[rVV10] CrPt₆Sn in P4/mmm, no. 123: magnetic moment = 0.37 μB/atom
[optB86b-vdW] UNi₂B₂C in I4/mmm, no. 139: magnetic moment = 0.00 μB/atom
[BEEF-vdW] FeAuBi₄ in P2/m, no. 10: magnetic moment = 0.30 μB/atom
[optB86b-vdW] ordered Mg₀.₂₅Zn₀.₇₅Co in P4/mmm, no. 123: magnetic moment = 0.56 μB/atom
[PBEsol] iron monosilicide (FeSi) in P6/mmm, no. 191: magnetic moment = 0.54 μB/atom [experiment: FeSi (phase not stated): saturation moment per atom 0.1 μB (5 K, disordered alloy, per Fe atom, magnetisation measurements)]
[r2SCAN] KRbNaHoF₆ in P4/nmm, no. 129: magnetic moment = 0.40 μB/atom
[r2SCAN] Mn3Pt in P-4m2, +1.6% uniaxial strain along [100]: magnetic moment = 0.00 μB/atom
[r2SCAN] ZnCuMo₂O₈ in P-1, no. 2: magnetic moment = 0.08 μB/atom
[EV93] FeCdGe₂As₄ in I-4, no. 82: magnetic moment = 0.47 μB/atom
[r2SCAN] Fe₅Co₂Pt in F222, no. 22, cell parameters taken from Fe₅Co₂Ni: magnetic moment = 2.19 μB/atom
[HSE06] Y₃VO₆ in R3, no. 146: magnetic moment = 0.20 μB/atom
[N12] MgFe₂Pd₉ in I4/mmm, no. 139, I4/mmm atomic arrangement with 56% mixed pairs: magnetic moment = 0.67 μB/atom
[vdW-DF2] Sr₂CoPO₆ in Fm-3m, no. 225: magnetic moment = 0.40 μB/atom
[BEEF-vdW] KNaPuCl6 in Cm, +3% biaxial strain in the (001) plane: magnetic moment = 0.44 μB/atom
[WC] LaCoSi in P4/nmm, no. 129: magnetic moment = 0.10 μB/atom
[PBEsol] FeCo₅Zn₂ in I4/mmm, no. 139: magnetic moment = 1.16 μB/atom